Q: What does r2SCAN meta-GGA give for LaAg4Sn2 in P42/mnm, no. 136?
A: The volume is 22.4 Å³ per atom.

Q: What does r2SCAN meta-GGA give for Zn8Si in I4/mmm?
A: The formation energy is 0.11 eV per atom.

Q: What does r²SCAN+rVV10 give for GdBiBr6 in C2, no. 5?
A: The electron density of states mass is 31 m_e, the effective density of conduction states at 300 K is 4.4e+21 per cm³, the distance to the next conduction band of its spin is 0.01 eV, the distance to the conduction bottom of the other spin is 0.69 eV, the hole mass is 2.1 m_e and the hole mass within layers is 2.0 m_e.

Q: What does r²SCAN+U shifted to the HSE06 gap give for Ni3Sn2V(PO4)6 in R3, no. 146?
A: The theoretical onset above band gap is 0.11 eV, the onset of direct absorption at 10 per μm is 3.41 eV, the direct absorption at 589 nm is 0.00 per μm and the efficiency of an ideal solar cell 0.5 μm thick by direct absorption is 5.9 %.

Q: What does r²SCAN+rVV10 give for AlSe2 in C2/m?
A: The mean Bader basin volume (Al) is 6.2 Å³ and the mean Bader basin volume (Se) is 33.0 Å³.

Task: estimate the r²SCAN+rVV10 shifted to the HSE06 gap result for gamma-indium(II) selenide.
Answer: refractive index at 589 nm (across c) 2.97 and refractive index at 589 nm (along c) 3.07

Task: estimate the r2SCAN meta-GGA result for Ac3Ga2RhO9 in P-3m1, no. 164.
Answer: electron mass (in the ab plane) 0.61 m_e and electron mass (along c) 0.84 m_e

Task: estimate the r²SCAN+rVV10 result for Na2RaSnS4 in I-42m, no. 121.
Answer: mean electron effective mass 0.37 electron masses

Task: estimate the HSE06 hybrid DFT result for K3Ga3As4 in Pnna, no. 52.
Answer: theoretical band gap 1.78 eV

Q: What does r2SCAN meta-GGA give for stannite copper zinc tin sulphide?
A: The electron mass (in the ab plane) is 0.13 m_e and the electron mass (along c) is 0.14 m_e.

Q: What does r2SCAN meta-GGA give for Li3Ce2AgS6 in C2/m, no. 12?
A: The r2SCAN gap without the coupling is 0.36 eV.

Task: estimate the r²SCAN+U result for Sr10Fe5WMo4O30 in P-1, no. 2.
Answer: energy above hull 1 meV/atom and density 5.91 g/cm³

Q: What does r2SCAN meta-GGA give for MnRhAs in P-62m, no. 189?
A: The plasma frequency is 2.43 eV, the rms Fermi velocity is 2.45 ×10⁵ m/s, the resistivity times mean free path is 23.4 ×10⁻¹⁶ Ω m², the lowest plasma frequency is 2.30 eV, the highest plasma frequency is 2.68 eV and the resistivity times mean free path along best axis is 22.4 ×10⁻¹⁶ Ω m².

Q: What does r²SCAN+rVV10 give for Tl3I2Cl in C2/c, no. 15?
A: The quadrupole coupling size (Cl) is 2.96 MHz and the highest NQR line (Cl) is 1.51 MHz.

Q: What does r2SCAN meta-GGA give for LaNi3Zn2 in P6/mmm, no. 191?
A: The unscreened plasma energy of free electrons is 4.45 eV, the least unscreened plasma energy over polarisations is 3.39 eV, the lowest plasmon is 12.03 eV, the plasmonic quality −ε1/ε2 at 633 nm is 0.45, the sunlight absorbed by an opaque piece is 37 % and the daylight through a 10 nm film is 33 %.

Q: What does r²SCAN+rVV10 give for C12H8Cl2N4Ni in Fdd2, no. 43?
A: The hole mass (along c) is 6.8 m_e.